C$_{14}$H$_{14}$CoO$_{7}$ (#15); r2SCAN+rVV10; m$_{h}$* along c: 3.2 m_e
AcNaO$_{3}$Pd (#71); r²SCAN; hole effective mass along b: 0.49 m_e; hole effective mass along the a axis: 2.8 m_e; m$_{h}$* along c: 30 m_e
BiBr$_{6}$CdK (#163); r2SCAN+rVV10; effective mass of holes in the a–b plane: 11 m_e; m$_{h}$* along c: 12 m_e
ordered Cs$_{0.5}$K$_{0.375}$Na$_{0.125}$Cl (#166); r2SCAN+rVV10; effective mass of holes in the a–b plane: 6.9 m_e; m$_{h}$* along c: 5.1 m_e